First-principles data

Formula & Space group & Case & Theory & Remark & Result \\
\hline
ZnWN$_{2}$ & P6$_{3}$/mmc & - & PBEsol & - & lowest zone-centre optic mode frequency (negative when imaginary) 49.77 1/cm \\
MnCr2S4 & P-1 & neutral Mn interstitial, 28-atom cell & PBEsol & - & calculated gap between the highest occupied and lowest unoccupied levels 0.000 eV \\
bismuth sulfobromide & P2$_{1}$/m & 2D form, 5 layers & TASK & - & ionisation energy 6.79 eV \\
Mg$_{3}$Y$_{4}$Ru$_{2}$ & P2/m & - & PBEsol & - & lowest zone-centre optic mode frequency (negative when imaginary) 71.07 1/cm \\
RbMgCrBr$_{6}$(11$\bar{2}$0) & P312 & 13.3 Å film & r2SCAN+rVV10 & - & highest spin moment of any atom 2.960 μ_B \\
Pb$_{3}$SnSSe$_{3}$ & Amm2 & neutral Se$_{\mathrm{i}}$, 32-atom cell, from the pure elements & PET-OMat-S (machine-learned potential) & - & energy of formation 1.16 eV \\
ordered Mg$_{0.25}$Cd$_{0.25}$Hg$_{0.5}$Te & I$\bar{4}$2m & Zn$_{\mathrm{Hg}}$, 1 in 8 & HSE06 & - & calculated widest band gap in the vicinity of the Fermi level 1.177 eV; calculated gap between the highest occupied and lowest unoccupied levels 1.177 eV \\
monoclinic V$_{6}$C$_{5}$(110) & C2/m & 12.5 Å film & vdW-DF-C09 & doubtful: it includes the strain energy of another functional's geometry & specific surface energy 3.55 J/m^2 \\
Ti3S4Se2 & P3m1 & As substituting for Se (site 2 of 2), 1 in 8 & r2SCAN+SOC & doubtful: it includes the strain energy of another functional's geometry & ΔE$_{sub}$ 1.77 eV \\
FeCoSb$_{4}$ & P2/m & - & HSE06 & - & density of states within about 0.2 eV of the Fermi energy 0.111 states/eV per atom; near-E$_{F}$ spin polarization 29.80 %; highest spin moment of any atom 1.321 μ_B \\
RbCdIrCl$_{6}$ & P312 & - & PBEsol & without LO-TO splitting & highest phonon wavenumber at q = 0 (without LO–TO splitting) 328 1/cm \\
ScCuSSe(100) & C2/m & 12.4 Å film & HISS & - & calculated E$_{gap}$ 2.12 eV \\